{"compound": "free-standing (100) slab of polar orthorhombic (Pca21) HfO₂ with 6 cation layers", "system": "polar axis c, 1×2 cell, bare, doped with 1 N for O and 1 F for O per 51 Å² cell, dopants in the second cation layer", "method": "r2SCAN+rVV10", "remark": "not checked against measurements; the doped film is only metastable", "mean cation coordination number of F": 2, "mean distance from F to its bonded neighbours [angstrom]": 2.160, "⟨q_Bader⟩ of F [e]": -0.81, "mean cation coordination number of N": 4, "mean distance from N to its bonded neighbours [angstrom]": 2.130, "⟨q_Bader⟩ of N [e]": -1.67}